Calculated properties

Compound	Space group	Functional	Remark	Enthalpy of formation [eV per atom]
Ga<sub>2</sub>Al<sub>4</sub>N<sub>3</sub>P<sub>3</sub>	Cm, no. 8	HSE	-	-0.7
CeSb5	C2/m	HSE	doubtful: it includes the strain energy of another functional's geometry	-0.3